Calculated properties

compound  symmetry  case  functional  remark  result
trigonal CaVAsO₆  P-31c  Va_O defect  DD-RSH-CAM  further charges may be stable; By its imaginary polar vibration the perfect crystal would distort at 0 K, and these numbers are for the undistorted form  (1+/2+) thermodynamic transition level above the valence band edge 2.19 eV; (1+/2+) thermodynamic transition level below the conduction band edge 2.20 eV
tetragonal Na₅Pr₄Si₄O₁₆F  I-4  O_F defect  HSE06  4f levels left out  (0/1+) thermodynamic transition level above the valence band edge 1.46 eV; (0/1+) thermodynamic transition level below the conduction band edge 4.78 eV; (1-/0) thermodynamic transition level above the valence band edge 1.96 eV; (1-/0) thermodynamic transition level below the conduction band edge 4.28 eV
orthorhombic Mg₃Nb₂O₈  Cmce  Nb_Mg defect, Wyckoff site 4a, x = 0, y = 0, z = 0  r2SCAN with HSE06 band edges  -  (2+/3+) thermodynamic transition level above the valence band edge 2.47 eV; (2+/3+) thermodynamic transition level below the conduction band edge 3.64 eV; (1+/2+) thermodynamic transition level above the valence band edge 3.45 eV; (1+/2+) thermodynamic transition level below the conduction band edge 2.66 eV; (0/1+) thermodynamic transition level above the valence band edge 4.46 eV; (0/1+) thermodynamic transition level below the conduction band edge 1.65 eV
triclinic ScPSe₃S  P-1  v_S defect  r2SCAN+rVV10 with HSE06 band edges  further charges may be stable  (1+/2+) thermodynamic transition level above the valence band edge 0.19 eV; (1+/2+) thermodynamic transition level below the conduction band edge 1.81 eV; (0/1+) thermodynamic transition level above the valence band edge 0.41 eV; (0/1+) thermodynamic transition level below the conduction band edge 1.60 eV